Simulation summary

crystal & symmetry & theory & volume per atom [A^3/atom] \\
\hline
B1 Rh4 Y1 & P6/mmm, hexagonal & r²SCAN & 15.0 \\
Co2 Fe1 Nb1 & P4/mmm, tetragonal & r²SCAN & 13.1 \\
Cu2 Ga1 Ti3 & P4/mmm, tetragonal & r²SCAN & 14.7 \\
CsPbYBr6 & P312 & r2SCAN+rVV10 & 41.4 \\
As1 Cl2 Gd2 & P$\bar{3}$m1, trigonal & r2SCAN+rVV10 & 26.2 \\
Fe3 Sc2 Si4 & P2$_{1}$/c, monoclinic & r²SCAN & 13.6 \\
Na3Li3MnBr8 & R-3m & r2SCAN+U+rVV10 & 24.1 \\
Ge2 P1 Te3 Y6 & C2/m, monoclinic & r2SCAN+rVV10 & 26.8 \\
Mo1 Ni1 V2 & P4/mmm, tetragonal & r²SCAN & 13.2 \\
Al2 Fe1 Ni5 & Pbam, orthorhombic & r²SCAN & 11.2 \\
Ge2 In3 Ir1 Sr3 & P$\bar{6}$2m, hexagonal & r²SCAN & 25.1 \\
Ag1 La6 Si2 & Immm, orthorhombic & r²SCAN & 31.0 \\